First-principles data

C at the coincidence interface of Ru(0001) with TiN(001), most stable interstitial site, one solute atom per 1.01 nm², matched at 16:11 surface cells, rotated by 4.3°, TiN strained by 3.1% and -0.2% by r2SCAN meta-GGA (remark: not checked against measurements; an idealized interface, with no sites tried inside the TiN) → segregation energy from interstitial solution in bulk ruthenium (negative when the solute is bound) -1.04 eV